When CN5Zr6 (C2/m) (-2% uniaxial strain along [010]) is calculated with r²SCAN, the density of states within about 0.4 eV of the Fermi energy is 0.271 states/eV per atom, the strain-induced change in total energy is 6.367 meV/atom and the σ_uniaxial (tensile > 0) is -8.271 GPa.
We ran r²SCAN on Ni5Sn (Cmmm) (+3% biaxial strain in the (001) plane, other dimensions held) and found that its density of states within about 0.2 eV of the Fermi energy is 1.498 states/eV per atom, its strain-induced change in total energy is 25.08 meV/atom and its direction-averaged in-plane stress σip (positive for tension) is 10.65 GPa.
When In2Os (Fddd) is calculated with PET-OMAD-S (machine-learned potential) (remark: without LO-TO splitting), the ω_max(Γ) is 225 cm-1.
When C26H12F2N2O4 (P21/c) (at 1 GPa) is calculated with HISS, the calculated smallest direct gap is 2.613 eV.
When Ni7Sn (P-6m2) (-2.4% biaxial strain in the (0001) plane) is calculated with GGA-PBEsol, the atomic volume is 11.1 Å³/atom.
When PTa (Cmcm) (-1% biaxial strain in the (001) plane) is calculated with r²SCAN, the R at 589 nm is 51.03 %, the n at 589 nm is 3.399, the imaginary refractive index (589 nm) is 2.901, the n at 193 nm is 2.318 and the imaginary refractive index (193 nm) is 2.543.
When Br2ClHRb4 (P2/m) is calculated with r²SCAN, the ΔHf is -1.64 eV per atom.
When Nb2S10Sn3 (C2/m) (+4.5% shear strain between [010] and [100]) is calculated with optB88-vdW, the calculated smallest direct gap is 0.566 eV.
When Al7InN2P6 (Pmm2) (+1.2% uniaxial strain along [010]) is calculated with GFN1-xTB (tight binding), the strain-induced change in total energy is 0.785 meV/atom and the σ_uniaxial (tensile > 0) is 1.000 GPa.
When GeO3Sn (Pm-3m) is calculated with HSE06 (remark: doubtful: two programs disagree under PBEsol), the n at 589 nm is 2.427.
We ran r²SCAN on KNa2O4V (I-42m) (remark: doubtful: the result may have an error that comes from the set-up or the analysis) and found that its electron effective mass m* is 2.44 m_0.
We ran HSE06 on BiO6RuSr2 (Fm-3m) and found that its calculated E_gap is 1.06 eV.
When MnMoTe4 (P-3m1) is calculated with rev-vdW-DF2, the net magnetization is 0.44 μB per atom.
We ran GGA-PBEsol on Mg2CdZnO4 (P3m1) (+1.2% biaxial strain in the (0001) plane) (remark: doubtful) and found that its average electronic part of the relative permittivity is 4.448 and its n_avg (long-wavelength limit, mean over directions) is 2.109.
We ran r²SCAN on CaMgC2N4 (R-3m) and found that its compression modulus is 89 GPa.
We ran GFN1-xTB (tight binding) on AlAsGa2P2 (I4/mmm) and found that its atomic volume is 18.0 Å³/atom.
When WMoPAs3 (Cm) is calculated with r²SCAN, the density of states within about 0.2 eV of the Fermi energy is 0.282 states/eV per atom.
When BaHIO (P63mc) is calculated with GGA-PBEsol, the electron effective mass m* is 0.33 m_0.
We ran MACE-MPA-0 (machine-learned potential) on FeO6Pb2Ta (Pmm2) (remark: not the ground state; without LO-TO splitting) and found that its ω_max(Γ) is 667 cm-1.
When GaRhZr (P63/mmc) is calculated with vdW-DF-cx, the ΔHf is -0.80 eV per atom.
We ran PBEsol+DMFT on CsCl-type CoSi (Pm-3m) and found that its maximum dynamically screened moment of a d shell in the paramagnetic state is 0.260 μB, its largest instantaneous d-shell magnetic moment is 1.313 μB and its quasiparticle mass enhancement is 1.443.
We ran GGA-PBEsol on CaLaNi2Pb2 (P-3m1) and found that its atomic volume is 22.1 Å³/atom.
When HfPtSe8Zr2 (P2/m) is calculated with r²SCAN+D3(BJ), the ΔHf is -1.25 eV per atom.
In experiments on unstrained CdCu2GeSe4 (α, stannite type, I-42m), the band gap is 1.29 eV. When stannite CdCu2GeSe4 (-2% biaxial strain in the (001) plane) is calculated with HSE06, the calculated smallest direct gap is 0.906 eV.
When SiTaV (P-62m) is calculated with r²SCAN+SOC, the net magnetization is 0.41 μB per atom.
When K2LaO4Y (P2/m) is calculated with SCAN+rVV10, the atomic volume is 17.0 Å³/atom.
When TeAsI (P21/m) (+2.4% biaxial strain in the (100) plane, other dimensions held) is calculated with r²SCAN+D3(BJ), the calculated E_gap is 1.02 eV.
We ran MACE-MPA-0 (machine-learned potential) on Al2Rh5U (I4/mmm) (remark: without LO-TO splitting) and found that its ω_max(Γ) is 329 cm-1.
When cubic Pb2ScNbO6 (Fm-3m) is calculated with GGA-PBEsol, the atomic volume is 13.3 Å³/atom.
When CuGa3Ge2Sc3 (P-62m) is calculated with MACE-MPA-0 (machine-learned potential) (remark: without LO-TO splitting), the ω_max(Γ) is 232 cm-1.
We ran r²SCAN on Ru2RhAgAl6 (Amm2) and found that its density of states within about 0.2 eV of the Fermi energy is 0.294 states/eV per atom.
When CuO3Y (R-3c) (+0.8% biaxial strain in the (0001) plane) is calculated with HSE06, the density of states within about 0.2 eV of the Fermi energy is 0.167 states/eV per atom, the strain-induced change in total energy is 1.528 meV/atom and the direction-averaged in-plane stress σip (positive for tension) is 2.812 GPa.